According to HSE06+BSE, RbYSeTe [R3m, no. 160] has an E_b (lowest direct exciton) of 0.497 eV and an E_opt (first bright exciton) of 2.570 eV.
According to HSE06 hybrid DFT, SrCu2Al9 [P6/mmm, no. 191] has a formation energy from the elements of -0.11 eV atom⁻¹.
According to DFT (PBEsol), InGa5N6 [P3m1, no. 156] has a formation energy from the elements of -0.45 eV atom⁻¹.
According to r2SCAN meta-GGA, MgYSn2 [P4/mmm] (+0.75% shear strain between [001] and [110]) has a ⟨d_NN⟩ of 3.218 angstrom, a smallest first-neighbour distance of tin of 3.218 angstrom and a largest Sn–ligand distance in the first coordination shell of 3.362 angstrom.
According to r2SCAN0, RbCdYBr3Cl3 [P1] has an energy of mixing ΔE_mix (reference states: RbCdYBr6 and RbCdYCl6, both in space group P312) of -1.305 meV per atom.
According to r2SCAN meta-GGA, ScIn2AuO6 [P-1] has a theoretical lowest direct bandgap of 2.166 eV.
At the HSE06 hybrid DFT level, In3Al2NSb4 [Imm2] (remark: doubtful: it includes the strain energy of another functional's geometry) shows a formation energy from the elements of -0.19 eV atom⁻¹.
At the r2SCAN meta-GGA level, L12-ordered Fe3Pt (+3% (111) biaxial strain, out-of-plane dimension fixed) shows a minimum optical phonon frequency ω_min at the Γ point (imaginary modes negative) of 112.3 cm⁻¹.